Calculated properties

* substitutional Ir on the Ti site 4.2 Å below the Si-terminated C49-TiSi2(021) surface, lattice constants in the order a < c < b: r2SCAN+rVV10 on rescaled rev-vdW-DF2 geometries (remark: the same calculation in rev-vdW-DF2 missed its lab check on pure metals; the real surface would probably be partly covered by its own adatoms) substitution energy (Ir taken from solid Ir, Ti returned to solid Ti) 2.30 eV, segregation energy (from the like site 4.5 Å deep, negative if this site is favored) -0.03 eV
* substitutional Sc at the Si site 2.1 Å below the Ru/Si-terminated CsCl-type RuSi(110) surface: rev-vdW-DF2 (remark: this method missed its lab check on pure metals) substitution energy (Sc taken from solid Sc, Si returned to solid Si) -0.73 eV, segregation energy (from the like site 4.2 Å deep, negative if this site is favored) 0.13 eV
* substitutional rhenium on an titanium site in a-Ti47N33O20, avg. over sites: PBEsol on r2SCAN geometries (remark: not checked against measurements; a learned potential made the glass) substitution energy (against bulk Re and bulk Ti) 3.62 eV
* RuAl(110) slab with one Mo atom substituted at the Ru site 2.1 Å below its Al/Ru-terminated surface: r2SCAN+rVV10 on rescaled rev-vdW-DF2 geometries (remark: the same calculation in rev-vdW-DF2 missed its lab check on pure metals; the slab may have a lower magnetic state) substitution energy (Mo taken from solid Mo, Ru returned to solid Ru) 0.23 eV, segregation energy (from the like site 4.2 Å deep, negative if this site is favored) -0.90 eV
* CoSi2(110) slab with one Ta atom substituted at the Si site 3.8 Å below its Co/Si-terminated surface: RPBE on rescaled rev-vdW-DF2 geometries (remark: the same calculation in rev-vdW-DF2 missed its lab check on pure metals) substitution energy (Ta taken from solid Ta, Si returned to solid Si) 0.46 eV
* Pd in place of one Si atom 0.6 Å below the Si-terminated hexagonal MoSi2(10-11) surface: RPBE on rescaled rev-vdW-DF2 geometries (remark: the same calculation in rev-vdW-DF2 missed its lab check on pure metals) substitution energy (Pd taken from solid Pd, Si returned to solid Si) 0.23 eV, segregation energy (from the like site 4.5 Å deep, negative if this site is favored) -1.16 eV
* Nb_Si defect 5.4 Å beneath the Sc-terminated (010) surface of ScSi, unit-cell axes c < a < b: rev-vdW-DF2 (remark: this method missed its lab check on pure metals) substitution energy (Nb taken from solid Nb, Si returned to solid Si) 3.64 eV
* substitutional H replacing one N atom at a depth of 4.8 Å beneath the N-terminated ε-TaN(10-11) surface: r2SCAN+rVV10 on rescaled rev-vdW-DF2 geometries (remark: the same calculation in rev-vdW-DF2 missed its lab check on pure metals) substitution energy (H taken from gaseous ½ H2, N returned to gaseous NH3 minus 3/2 H2) 3.10 eV
* H in place of one Mo atom 2.3 Å below the stepped Mo(321) surface, H sits at the side of the vacancy, whose formation is included: r2SCAN+rVV10 on rescaled rev-vdW-DF2 geometries (remark: the same calculation in rev-vdW-DF2 missed its lab check on pure metals; metastable, as a structure with a displaced host atom lies over 1 eV lower) substitution energy (H taken from gaseous ½ H2, Mo returned to solid Mo) 2.75 eV, segregation energy (from the like site 4.0 Å deep, negative if this site is favored) 0.05 eV
* Zr_Al defect 4.2 Å beneath the Al/Ni-terminated (110) surface of NiAl: r2SCAN+rVV10 on rescaled rev-vdW-DF2 geometries (remark: the same calculation in rev-vdW-DF2 missed its lab check on pure metals) substitution energy (Zr taken from solid Zr, Al returned to solid Al) 1.25 eV
* S_Ti in the outermost atomic layer of Ti(0001): RPBE on rescaled rev-vdW-DF2 geometries (remark: the same calculation in rev-vdW-DF2 missed its lab check on pure metals; magnetic, but relaxed without spin) substitution energy (S taken from gaseous H2S minus H2, Ti returned to solid Ti) -2.22 eV, segregation energy (from the like site 4.5 Å deep, negative if this site is favored) -1.61 eV
* Ag_Ni defect 0.1 Å beneath the Ni/Si-terminated (010) surface of NiSi, b < a < c setting: r2SCAN+rVV10 on rescaled rev-vdW-DF2 geometries (remark: the same calculation in rev-vdW-DF2 missed its lab check on pure metals) substitution energy (Ag taken from solid Ag, Ni returned to ferromagnetic solid Ni) 0.76 eV, segregation energy (from the like site 5.0 Å deep, negative if this site is favored) -1.75 eV